Simulation summary

Si₃GeSn₂ (Imm2) by GGA-PBE (remark: doubtful) -> N(E) within ~0.2 eV of EF 0.051 states/eV per atom
TaNb₃N₄(112̄0) (P6̄m2), 4.4 Å thick film by r²SCAN -> N(E) within ~0.2 eV of EF 0.625 states/eV per atom
MoSi2-type TaNi₂(001), 3.9 Å thick film by GGA-PBEsol -> N(E) within ~0.2 eV of EF 1.274 states/eV per atom
TiMo (Cmmm) by RPBE -> N(E) within ~0.2 eV of EF 1.227 states/eV per atom, average band velocity magnitude at EF 4.327 10⁵ m/s
L10 NiZn(110) (P4/mmm), 9.6 Å thick film by GGA-PBE (remark: doubtful) -> N(E) within ~0.2 eV of EF 0.403 states/eV per atom
Na2Au (I4/mcm), (101) surface, 4.3 Å film by LDA -> N(E) within ~0.2 eV of EF 0.358 states/eV per atom
Na (P63/mmc) by RPBE -> N(E) within ~0.2 eV of EF 0.462 states/eV per atom, average band velocity magnitude at EF 10.54 10⁵ m/s
AuCuSn2 (P-3m1) by optB86b-vdW -> N(E) within ~0.2 eV of EF 0.327 states/eV per atom, average band velocity magnitude at EF 11.48 10⁵ m/s
AuCdSn₂, slab model of the (101̄0) surface, thickness: approx. 12 Å, indexing: ordered cell, substitution: Si for outermost Sn by PW91 (remark: doubtful) -> N(E) within ~0.2 eV of EF 0.399 states/eV per atom
NiZnSb (F-43m), (110) surface, 8.3 Å film by GGA-PBE (remark: doubtful) -> N(E) within ~0.2 eV of EF 0.523 states/eV per atom
PtNiSi2 (Pmn21), (010) surface, 10.8 Å film by WC -> N(E) within ~0.2 eV of EF 0.345 states/eV per atom
IrPt, slab model of the (010) surface, ca. 8 Å thick by GGA-PBEsol -> N(E) within ~0.2 eV of EF 1.358 states/eV per atom